Computed values

- CoLaGe (P4/nmm, No. 129), (100)-layered antiferromagnetic order: HISS total magnetic moment per atom 0.0 Bohr magnetons per atom
- In2CuCrS4 (Amm2): TASK total magnetic moment per atom 0.6 Bohr magnetons per atom
- DyNb2Al4 (I4/mmm): DFT (r2SCAN) total magnetic moment per atom 0.7 Bohr magnetons per atom
- CaSrGeO4 (Cmcm, No. 63): DFT (r2SCAN) lattice parameter a 5.358 angstrom, b-axis length 12.09 angstrom, unit cell dimension c 5.359 angstrom, calculated density 5.059 g cm⁻³, mean NN distance 2.036 angstrom
- GeSnSTe (I-4m2, No. 119): DFT (PBEsol) spectral reflectance at 589 nm 71.83 %, n(589 nm) 3.586, k at 589 nm 5.466, n(193 nm) 1.394, k at 193 nm 1.840
- Cd5SSeTe3 (Cm, No. 8), +1.5% (001) biaxial strain: DFT (PBEsol) computed direct gap E_g,dir 0.359 eV
- Al4AgPt2Ru (R-3m, No. 166): DFT (r2SCAN) D(E) averaged from about 0.2 eV below to about 0.2 eV above E_F 0.148 states/eV per atom
- Sn2GeSe6, two-dimensional crystal, under an in-plane biaxial strain of -0.5%: DFT (r2SCAN) mean NN distance 2.629 angstrom, geometric thickness (center to center of the outermost atoms) 3.209 angstrom, shortest Sn–neighbor distance in the first coordination shell 2.685 angstrom, first-shell Sn bond distance (max.) 2.720 angstrom
- SnCdBe4S6 (P2/m, No. 10): DFT (PBEsol) (remark: without LO-TO splitting) maximum zone-center phonon frequency (no LO-TO splitting) 493 cm⁻¹
- InAuNi2 (Pm-3m, No. 221): LAK computed band gap 0.0 eV
- Y2NbVO8 (I-4m2): HSE06+BSE binding energy of the first direct exciton 1.575 eV, lowest dipole-allowed exciton energy 3.906 eV, BSE refractive index at 589 nm 2.063
- W3Ta2 (R-3m, No. 166): DFT (PBEsol) cell volume per atom 16 Å3/atom
- C6H10Se6 (C2), at 6 GPa: HSE06+D3(BJ) cell volume per atom 11 Å3/atom
- TiAsO4F (C2/m, No. 12): hybrid DFT (HSE06) ΔE_f -2.3 eV atom⁻¹
- RbF5 (I41/amd, No. 141), in the KF5 lattice: DFT (r2SCAN) m_e* 0.42 m₀
- CsCl-type AlIr, -0.75% (111) biaxial strain: GW (G0W0 from PBE) computed band gap 0.0 eV